Computed values

Crystal & Symmetry & Case & Theory & Remark & Result \\
\hline
BrCs2F5KMo & No. 107 & (001) in-plane biaxial strain of -1.5% & r²SCAN & without LO-TO splitting & maximum zone-center phonon frequency (no LO-TO splitting) 483 cm⁻¹ \\
LaAgCdP2 & P3m1 & - & r²SCAN & - & heat of formation -0.84 eV atom⁻¹ \\
stannite Ag2CoS4Sn & - & (100) in-plane biaxial strain of -1.6% & r²SCAN+rVV10 & - & maximum local spin moment 2.425 Bohr magnetons \\
Ag2Al2CuPt & No. 5 & - & AM05 & - & heat of formation -0.30 eV atom⁻¹ \\
LiO3 & No. 44 & - & MS0 & - & electronic DOS in a window of about ±0.4 eV centered on the Fermi energy 0.213 states/eV per atom \\
BrCl2HK4 & No. 10 & - & r²SCAN & - & lowest optical phonon frequency at Γ (imaginary shown as negative) 50.97 cm⁻¹; average high-frequency dielectric constant 2.368; n_∞ (orientational average) 1.539 \\
CuFeHf2 & No. 225 & - & HSE06 & - & electronic DOS in a window of about ±0.2 eV centered on the Fermi energy 0.590 states/eV per atom; spin polarisation in the vicinity of the Fermi level -16.91 %; Hill-averaged shear modulus G_H 37.19 GPa; modulus of elasticity (Hill average) 101.3 GPa; elastic tensor component C11 179.0 GPa; elastic tensor component C12 94.16 GPa \\
TiTaGe2As2 & P4mm & - & LDA & - & cell volume per atom 16.2 Å³ per atom \\